Computed values

1. LiMn6Sb6 (P-62m): r2SCAN density 6.53 g/cm³, energy above competing phases 55 meV/atom, cohesive energy 3.03 eV/atom, states at Fermi level 0.40 per eV per atom
2. orthorhombic cobalt diboride (Pnma): r2SCAN density 5.48 g/cm³, energy above competing phases 261 meV/atom, cohesive energy 5.63 eV/atom, states at Fermi level 0.39 per eV per atom
3. monoclinic Li4PdSe2S (C2/m): optB86b-vdW density 3.85 g/cm³
4. tetragonal NaLaCo4P4 (P4/mmm): r2SCAN density 5.91 g/cm³, energy above competing phases 8 meV/atom, cohesive energy 4.51 eV/atom, states at Fermi level 0.52 per eV per atom
5. orthorhombic KMn2F6 (Ima2): r2SCAN+U density 2.96 g/cm³
6. rhombohedral Be3GaAsTe3 (R3m): r2SCAN density 5.07 g/cm³, energy above competing phases 9 meV/atom, cohesive energy 3.44 eV/atom
7. triclinic Pt2Xe3F14 (P-1): r2SCAN+D4 density 4.73 g/cm³, energy above competing phases 7 meV/atom
8. LiBO2 (P212121): r2SCAN density 2.19 g/cm³, energy above competing phases 22 meV/atom, cohesive energy 5.90 eV/atom; vs observed: LiBO2 (P21/c): density = 2.18 g/cm³
9. CrB-type scandium monosilicide (Cmcm): r2SCAN density 3.35 g/cm³, cohesive energy 5.22 eV/atom, states at Fermi level 0.486 per eV per atom; vs observed: density = 3.363 g/cm³ (X-ray)
10. rhombohedral La8Ir3Si3 (R3): PBE density 7.68 g/cm³, energy above competing phases 83 meV/atom, cohesive energy 5.59 eV/atom, states at Fermi level 0.88 per eV per atom
11. hexagonal LiHg3 (P63/mmc): r2SCAN density 11.76 g/cm³, cohesive energy 0.95 eV/atom, states at Fermi level 0.27 per eV per atom
12. monoclinic CuZnTi2O6 (Pc): r2SCAN+U density 5.20 g/cm³
13. monoclinic NaLiTiO3 (C2/m): r2SCAN density 3.51 g/cm³, energy above competing phases 5 meV/atom, cohesive energy 5.40 eV/atom
14. monoclinic CoPt2Se4 (C2/m): r2SCAN density 9.52 g/cm³, energy above competing phases 157 meV/atom, cohesive energy 3.99 eV/atom, states at Fermi level 0.41 per eV per atom
15. tetragonal Cs2RbAgF4 (I4/mmm): r2SCAN density 4.80 g/cm³, energy above competing phases 82 meV/atom, cohesive energy 3.43 eV/atom
16. orthorhombic Lu2Ir3Si5 (Ibam): r2SCAN density 10.99 g/cm³, energy above competing phases -18 meV/atom, cohesive energy 6.32 eV/atom, states at Fermi level 0.31 per eV per atom
17. orthorhombic MnTaAsO2 (Cmcm): r2SCAN density 6.90 g/cm³, energy above competing phases 131 meV/atom, cohesive energy 5.75 eV/atom, states at Fermi level 0.03 per eV per atom
18. monoclinic Cs3Ag3C16Cl6 (Pc), no spin: r2SCAN+rVV10 density 3.72 g/cm³, cohesive energy 5.71 eV/atom
19. LiMoF4 (I41md): r2SCAN+U density 4.11 g/cm³
20. monoclinic RbMnTiO4 (C2/m): r2SCAN+U+rVV10 density 4.62 g/cm³
21. tetragonal beryllium molybdate (I-4): r2SCAN+U density 2.46 g/cm³, energy above competing phases 15 meV/atom
22. orthorhombic disodium tellurite (Cmc21): r2SCAN density 3.65 g/cm³, energy above competing phases 71 meV/atom, cohesive energy 3.71 eV/atom
23. orthorhombic Li2CrN2 (Pna21): r2SCAN density 3.16 g/cm³, cohesive energy 3.93 eV/atom, states at Fermi level 0.09 per eV per atom
24. cubic praseodymium arsenide (Fm-3m): PBE density 6.35 g/cm³, energy above competing phases -323 meV/atom, states at Fermi level 0.11 per eV per atom; vs observed: density = 6.606 g/cm³ (NaCl type)